Computed values

Crystal & Symmetry & System & Functional & Remark & Result \\
\hline
Ga$_{5}$N$_{2}$As$_{3}$ & R3m & cell parameters taken from Ga$_{5}$N$_{2}$P$_{3}$ & PBEsol & - & DOS near E$_{F}$ (about ±0.2 eV) 0.059 states/eV per atom \\
InZr$_{3}$B$_{4}$ & Pmmm & - & r2SCAN & - & DOS near E$_{F}$ (about ±0.2 eV) 0.306 states/eV per atom \\
SnGaYZn & Pmmm & - & LDA & - & DOS near E$_{F}$ (about ±0.2 eV) 0.448 states/eV per atom \\
Zn2C & P63/mmc & - & TM & - & DOS near E$_{F}$ (about ±0.2 eV) 0.359 states/eV per atom \\
InAuHf & P4/nmm & - & TM & - & DOS near E$_{F}$ (about ±0.2 eV) 0.335 states/eV per atom; energy per atom referenced to the F-43m structure 22.98 meV atom⁻¹ \\
PtW & Amm2 & - & HSE06 & - & DOS near E$_{F}$ (about ±0.2 eV) 0.381 states/eV per atom; Hill shear modulus 151.5 GPa; isotropic Young's modulus in the Voigt–Reuss–Hill (VRH) scheme 393.2 GPa; Poisson's ratio ν$_{H}$ in the Hill approximation 0.298; longitudinal wave velocity of the polycrystalline aggregate 5.043 km/s; polycrystalline transverse sound velocity 2.706 km/s \\
SrRu2S4O2 & C2 & +1% biaxial strain in the (001) plane & r2SCAN+SOC & - & DOS near E$_{F}$ (about ±0.2 eV) 0.462 states/eV per atom; ΔE vs. the undeformed cell 1.991 meV atom⁻¹; mean in-plane normal stress in the tension-positive convention 1.681 GPa \\
SnNi & P6$_{3}$/mmc & cell parameters taken from AuSn & HSE06 & - & DOS near E$_{F}$ (about ±0.2 eV) 0.507 states/eV per atom; spin polarisation near the Fermi level -6.95 %; largest on-site spin moment 0.330 μ_B \\
TiNb2Pt & Ama2 & - & HISS & - & DOS near E$_{F}$ (about ±0.2 eV) 0.424 states/eV per atom \\
MgTa2C & R3m & - & optB86b-vdW & - & DOS near E$_{F}$ (about ±0.2 eV) 0.398 states/eV per atom; mean carrier speed at the Fermi energy 2.962 10⁵ m/s \\
Ga4AsSb3 & R3m & - & TPSS & - & DOS near E$_{F}$ (about ±0.2 eV) 0.034 states/eV per atom \\
AlZnAu$_{2}$Li & P3m1 & - & HSE06 & - & DOS near E$_{F}$ (about ±0.2 eV) 0.264 states/eV per atom \\
Ge$_{3}$C & R-3m & - & r2SCAN & - & DOS near E$_{F}$ (about ±0.2 eV) 0.056 states/eV per atom; Hill shear modulus 65.02 GPa; isotropic Young's modulus in the Voigt–Reuss–Hill (VRH) scheme 159.6 GPa; single-crystal elastic constant C11 174.5 GPa; single-crystal elastic constant C12 58.80 GPa; single-crystal elastic constant C13 42.97 GPa \\
Bi$_{2}$Ni & C2/m & pressurized to 0.5 GPa & SG4 & - & DOS near E$_{F}$ (about ±0.2 eV) 0.445 states/eV per atom \\
Cu$_{3}$NbMg$_{2}$ & P4/mmm & - & AM05 & - & DOS near E$_{F}$ (about ±0.2 eV) 0.444 states/eV per atom \\
GaAu$_{2}$Ti$_{3}$ & P4/mmm & cell parameters taken from Ti$_{3}$Pt$_{2}$Ga & r2SCAN & - & DOS near E$_{F}$ (about ±0.2 eV) 0.946 states/eV per atom; Drude plasma energy ħω_p averaged over directions 5.343 eV; intraband plasma energy for polarisation parallel to the basal plane 6.118 eV; ρ$_{0λ}$ averaged over transport directions 7.929 10⁻¹⁶ Ω m²; ρ$_{0λ}$ within the basal plane 5.997 10⁻¹⁶ Ω m²; out-of-plane (c-axis) ρλ product 22.30 10⁻¹⁶ Ω m² \\
W$_{2}$CGe & R3m & - & LDA & - & DOS near E$_{F}$ (about ±0.2 eV) 0.523 states/eV per atom; mean carrier speed at the Fermi energy 5.170 10⁵ m/s \\
RhAuMg$_{2}$ & Fm-3m & - & HSE06 & - & DOS near E$_{F}$ (about ±0.2 eV) 0.413 states/eV per atom; mean carrier speed at the Fermi energy 7.025 10⁵ m/s \\
YZrCu2Al2 & P-6m2 & on the lattice of YZrCu2Ga2 & HSE06 & - & DOS near E$_{F}$ (about ±0.2 eV) 0.652 states/eV per atom \\
PdRuHf$_{2}$ & P4/mmm & - & MS-PBEl & - & DOS near E$_{F}$ (about ±0.2 eV) 0.698 states/eV per atom; mean carrier speed at the Fermi energy 4.761 10⁵ m/s \\
Au$_{5}$Pt & Cmmm & ε$_{biax}$ = -2.4% in the (100) plane & AM05 & - & DOS near E$_{F}$ (about ±0.2 eV) 0.291 states/eV per atom \\
SnBaAs & P2$_{1}$/m & - & LDA & doubtful & DOS near E$_{F}$ (about ±0.2 eV) 0.591 states/eV per atom \\
Ga$_{2}$Te$_{3}$ & R-3m & cell parameters taken from In$_{2}$Te$_{3}$ & LDA & - & DOS near E$_{F}$ (about ±0.2 eV) 0.585 states/eV per atom \\
NiLaO$_{3}$ & Imma & under +1.5% shear between [010] and [001] & r2SCAN-L & - & DOS near E$_{F}$ (about ±0.2 eV) 0.308 states/eV per atom \\